Calculated properties

Compound	Symmetry	Case	Functional	Remark	Result
amorphous In-Ga-Zn-O (In:Ga:Zn = 4:2:3)	-	O atom (neighbours Zn at 1.99 Å (which has 4 O), Zn at 2.00 Å (4 O), In at 2.10 Å (4 O), In at 2.21 Å (4 O); 2.78 Å from the defect) at an O vacancy (charge +1; the missing O was bonded to 2 In and 1 Zn; nearest metals In at 2.0 Å, Zn at 2.1 Å, In at 2.2 Å, Ga at 3.5 Å and In at 3.5 Å)	HSE06 on r²SCAN geometries	not checked against measurements; a learned potential made the glass; it may ionize in a larger cell; this form is never the stable one in HSE06	¹⁷O a_iso -158 MHz; oxygen-17 principal hyperfine parameter A of smallest magnitude -139 MHz; intermediate-magnitude principal value of the ¹⁷O hyperfine tensor -141 MHz; ¹⁷O hyperfine coupling Azz (largest-magnitude principal value) -195 MHz
ZrO₂ in the tetragonal P42/nmc structure with Ca replacing 3.12% of the cations, charge-balanced by vacancies on 1.56% of the O sites	-	clamped to the polar phase's (001) plane at -2% biaxial strain, in its own lowest orientation, one quasi-random Zr31CaO63 cell	r²SCAN+rVV10	-	mean Z* of Ca 2.55 e; mean Z* of Zr 5.44 e; mean Z* of O -2.72 e
reactant complex of the gas-phase reaction Ru(cyclo[CHCHCHCHN])(EtCp) + Si(OH)4 → Ru(OSi(OH)3)(EtCp) + cyclo[CHCHCHCHNH]	-	singlet; second reactant: a molecular model of a silanol, in a model with no Si-H; surface modeled: silica	PW6B95-D3(BJ)//ωB97X-D3(BJ)	not checked against measurements	enthalpy change from the free reactants at 298 K -45.9 kJ mol⁻¹
isolated slab with 6 metal-atom layers built from bulk ferroelectric Pca21 Hf₀.₅Zr₀.₅O₂ in the (001) orientation	-	polar axis c, Hf and Zr in alternate planes, with 1 × (O replaced by NH) on each face per 26 Å² cell, faces named by its polarization as cut	r²SCAN+rVV10	not checked against measurements; the film left that phase as it relaxed, and what it became depends on the search	d_avg(NH–cation) for 2-fold coordination at the positive polar surface 2.15 Å; average QTAIM charge of NH with 2 cation neighbors at the surface with positive polarization charge -1.20 e; ⟨M–O⟩ bond length of 2-coordinated O at the positive polar (P⁺) termination 2.01 Å; average Bader charge of O_2c on the P+ surface -1.26 e; ⟨M–O⟩ bond length of 3-coordinated O at the positive polar (P⁺) termination 2.05 Å; average Bader charge of O_3c on the P+ surface -1.28 e
isolated Tc⁰–Tl⁰ atom pair	-	lowest electronic state found, classical scattering by the repulsive part of the potential, by centre-of-mass energy	scalar-relativistic PBE0	not checked against measurements	elastic momentum-transfer cross section Qm at 100 eV 5.62 Å²; elastic momentum-transfer cross section Qm at 300 eV 3.60 Å²; elastic momentum-transfer cross section Qm at 1000 eV 2.08 Å²; elastic momentum-transfer cross section Qm at 3000 eV 1.17 Å²
bare (110)-oriented molybdenum surface	-	reacted Cl2 (split into 2 × Cl (on Mo)), coverage 0.89 per nm²	r²SCAN on r²SCAN+rVV10 geometries	other products may be lower	work function of the adsorbate-covered surface 4.51 eV
gas-phase dissociative ionization e⁻ + Htriaz → (CH3)2CHNHNNC(CH3)2⁺ + H + 2 e⁻	-	parent molecule: 1,3-diisopropyltriazene	ωB97M-V//ωB97X-D3(BJ)	-	thermochemical threshold at 0 K 9.27 eV
gallium zinc oxide (amorphous, 1 Ga per 5 Zn)	-	hydroxyl's O at interstitial H (charge -1; with two electrons trapped on metals)	HSE06 ΔSCF on r²SCAN geometries	a learned potential made the glass; without the cell's charged background, about 0.2 eV higher per unit of positive charge; some sites may ionize in a larger cell; most sites include a lasting rearrangement of the glass; most sites are probably less stable than at charge +1	site-averaged O 1s CLS (8 sites, site BE minus mean O BE in the defect-free film) 1.31 eV; O 1s binding energy minus its mean over O atoms in the defect-free film, lowest of 8 sites 0.41 eV; highest O 1s core-level shift among 8 sites, relative to the mean O 1s binding energy of the defect-free film 2.02 eV
fluorinated beta-Ga₂O₃(010), 11.6 F/nm²	-	reaction Ga* + 3 F* + Si(CH3)3(OCH3)(g) → Ga vacancy + GaF2(OCH3)(g) + SiF(CH3)3(g) at a top Ga atom (originally bonded to 3 F and 2 O), 1.37 nm² cell	RPBE//r²SCAN+rVV10	r2SCAN+rVV10 missed its lab check on which materials etch; the surface is metastable, as it has a lower form	overall reaction energy per removed atom 1.85 eV
α-quartz SiO₂	P3₂21	Oᵢ–Sn_Si center, charge +2, spin 1, about C1 symmetry, nucleus: O with 2 Si at 1.61 to 1.62 Å, 2.82 Å from the atom with the most spin	DD-PBE0 on HSE06 geometries	-	¹⁷O A_iso -1.03 MHz; oxygen-17 anisotropic hyperfine constant b, defined by A∥ = a + 2b -1.01 MHz; nuclear quadrupole coupling constant of ¹⁷O -5.48 MHz; ∫(ρ↑ − ρ↓) dV over the atom's Voronoi cell 0.007 electrons
transition state for gas-phase ligand exchange between Sn(CH₃)₄ and AlH₃ to give SnH(CH₃)₃ and AlH₂(CH₃)	-	singlet path	ωB97X-D3(BJ)	-	interatomic distance R(Sn-C) of the cleaving bond 2.56 Å; order of the breaking tin-carbon bond from Mayer analysis 0.39; interatomic distance R(Al-H) of the cleaving bond 1.66 Å; order of the breaking aluminum-hydrogen bond from Mayer analysis 0.57; length of the forming Sn–H bond 2.03 Å; Sn–H Mayer bond order (forming bond) 0.33
bare RuAl(110) surface	-	surface Ru atom (bonded to 6 Al and 4 Ru, and to N and Ta of the adsorbate; 0.3 Å above the adsorbate-free surface's top heavy atom; one of 2 alike) beside reacted Ta(NMe2)5 (split into C8H24N4Ta (on Al and Ru), C2H5N (on Al and Ru) and H (on Ru)), coverage 1.00 per nm²	RPBE ΔSCF on r²SCAN+rVV10 geometries	its lab check passed, but had no case like this; other products may be lower	XPS chemical shift of Ru 3d5/2 from the substrate component 0.46 eV